Janus SnSSe, sheet, thickness 1 layer by PBE0@PBE (remark: doubtful) -> IP 7.2 eV
GST-225 (No. 8), (010) surface plane, 6.0 Å thick by vdW-DF-cx (remark: doubtful: it includes the strain energy of another functional's geometry) -> surface energy γ 0.3 J/m2
vacancy-ordered double perovskite Rb2WCl6 (Fm-3m) by GGA-PBEsol -> density of states within about 0.2 eV of the Fermi energy 1.151 states/eV per atom
RuCoSi2Sb2 (No. 160) by GGA-PBEsol -> density of states within about 0.4 eV of the Fermi energy 0.386 states/eV per atom